Simulation summary

BN (P6$_3$/mmc, #194), layered hexagonal polymorph under tensile loading along [2$\bar{1}$$\bar{1}$0], other stresses relaxed / optB88-vdW (remark: the same calculation in r2SCAN+rVV10 missed its lab check; in r2SCAN+rVV10 an instability sets in before the peak) / tensile σ$_{ideal}$ (first true-stress peak) 107.5 GPa
Mg-doped Ge (Fd-3m, 3.4×10²⁰ cm⁻³, 0.781 at.% substitutional Mg), neutral dopants in a periodic supercell, undoped r2SCAN lattice parameters, without SOC, CBM taken at L / TASK on r²SCAN geometries (remark: not checked against measurements; the band is ill-defined at some k-points) / E$_V$ − E$_F$ 0.278 eV / depth of the Fermi level below the CBM 0.953 eV
H/Si(100)-(2×1) at 1 ML coverage (one H on each dimerized Si), band of the Si-H stretch of SiH bonded to three Si (the higher in wavenumber of 2 such; 2 modes per cell) at the reacting site after the step Si-H* + Mo(NtBu)2(NMe2)2 → Si-Mo(NtBu)2(NMe2)* + HNMe2, 1.2 nm² surface cell / r²SCAN+rVV10 (remark: the product may have lower forms) / lowest harmonic frequency in the band 2185 cm-1 / upper end of the band's harmonic frequency range 2190 cm-1
Nb$_4$N$_3$ (I4/mmm, #139), interstitial fluorine atom (F$_\text{i}$), F on the N site with the host atom pushed off it, p(F$_2$) = 1 bar, assuming no compound formation / RPBE on rescaled r²SCAN geometries (remark: not checked against measurements; the lowest interstitial has a host atom off its site, which may take a high barrier to reach; beyond the dilute limit, so only a formal value) / log10 of the fluorine solubility (atoms per host atom) at 100 °C 4.8 / log10 of the fluorine solubility (atoms per host atom) at 400 °C 0.9 / log10 of the fluorine solubility (atoms per host atom) at 800 °C -0.8
an intermediate of the gas-phase ligand exchange Ti(N(CH3)2)2Cl2 + BH3 → TiH(N(CH3)2)2Cl + BH2Cl, singlet, with both the old and the new bonds / PW6B95-D3(BJ)//ωB97X-D3(BJ) (remark: not checked against measurements) / H(298 K) − ΣH(free reactants, 298 K) -71.0 kJ/mol
reaction Ti(CH3CH(CH3)O)4* → Ti(CH3CH(CH3)O)3(CH3C(CH3)O)* + H* on Si-terminated C54-TiSi2(111) / r²SCAN+rVV10//rev-vdW-DF2 (remark: this method puts whole depositions too far uphill) / surface reaction energy ΔE, each adsorbate in its own cell 0.70 eV
splitting of adsorbed HCN into adsorbed CH and one nitrogen adatom on Si-terminated TaSi$_2$(10$\bar{1}$2) with silicon predeposited at an areal density of 7.9 atoms/nm², supercell area of 1.53 nm² / r²SCAN+rVV10//rev-vdW-DF2 (remark: not checked against measurements; the surface itself rearranges) / surface reaction energy ΔE, each adsorbate in its own cell -1.08 eV
α-quartz SiO$_2$(0001) with 9.7 geminal silanols per nm² after 9.7 OH per nm² were exchanged for F, one impact of a neutral 50 eV Ar atom, polar angle 0°, aim 0.1 Å from highest Si, trajectory clearing F at 1.3 Å above the top by 0.91 Å and Si at the top by 0.10 Å, T$_{slab}$ = 0 K, depth origin at the host's highest atom, positive downward / r²SCAN molecular dynamics (remark: one trajectory, not a mean) / projectile KE after 0.8 fs 50.00 eV / projectile KE after 5 fs 49.87 eV / projectile KE after 9.2 fs 48.41 eV / projectile KE after 13.4 fs 40.38 eV / projectile KE after 19 fs 25.91 eV / projectile KE after 24.9 fs 12.33 eV